Task: estimate the a mean-field microkinetic model on r2SCAN+rVV10//rev-vdW-DF2 (worse than guessing on published processes) result for thermal ALD of NbSi2 on Si-terminated NbSi2(10-12) from NbH3Cp2, then Si2H6 (doses: 10 Pa for 2 s then 100 Pa for 10 s, with 5 s purges) (remark: this model missed its lab check; the model has no sink for the precursor's carbon, so any that stays limits growth; saturation is unsure, as dense layers rebuild the surface; no growth of NbSi2, with solid SiC favoured; that may be false, as this functional puts deposition too far uphill).
Answer: net Nb atom uptake per ALD cycle at 400 °C 0.00 atoms/nm² and net Si atom uptake per ALD cycle at 400 °C 0.00 atoms/nm²